HSE06 gives the calcium nickel silicide CaNiSi2 in R-3m, no. 166 a V/N of 17.5 Å3/atom.
PBEsol predicts that the manganese vanadium oxide MnVO4 in Cmmm, no. 65 has a V/N of 9.4 Å3/atom.
PET-MAD-S 1.6 (machine-learned potential) predicts that At6K2Te in I4/m, no. 87 has a V/N of 47.9 Å3/atom.
MACE-MPA-0 (machine-learned potential) predicts that AgCuLa2O8Sr2 in Amm2, no. 38 has a V/N of 14.2 Å3/atom.
PET-OMat-S (machine-learned potential) predicts that WFeNi6 intermetallic in P4/mmm, no. 123 has a V/N of 11.5 Å3/atom.
r2SCAN gives As3Ga5NP in Cm, no. 8 a V/N of 19.6 Å3/atom.
PET-MAD-S 1.6 (machine-learned potential) gives the vanadium tungsten zirconium carbide VWZr2C4 in R-3m, no. 166 a V/N of 11.2 Å3/atom.
r2SCAN predicts that the calcium cobalt nickel germanide CaCoNiGe2 in I-4m2, no. 119 (-3% biaxial strain in the (001) plane) (remark: doubtful) has a V/N of 15.8 Å3/atom.
PBEsol predicts that Fe3Pt2PdNi6 in Pmm2 (at 5 GPa) has a V/N of 11.6 Å3/atom.
PET-OMat-S (machine-learned potential) predicts that BaVMnP2 in I-4m2 has a V/N of 20.1 Å3/atom.
GFN1-xTB (tight binding) gives Al7As7InP in Cm, no. 8 a V/N of 22.1 Å3/atom.
r2SCAN gives the iron germanide Fe13Ge3 in Pm-3m, no. 221 (-1.5% uniaxial strain along [110]) a V/N of 12.0 Å3/atom.